Calculated properties

With HSE06, we obtain for rock-salt InN [Fm-3m] a net magnetic moment μ of 0.00 μ_B/atom.
With r2SCAN+rVV10, we obtain for 2H-AgGaO2 [P63/mmc] a net magnetic moment μ of 0.00 μ_B/atom.
Calculations on Rh11VO18 [Pc, No. 7] with r2SCAN+U yield a net magnetic moment μ of 0.00 μ_B/atom.
Calculations on NOF3 [R3m, No. 160] with r2SCAN+rVV10 yield a net magnetic moment μ of 0.00 μ_B/atom.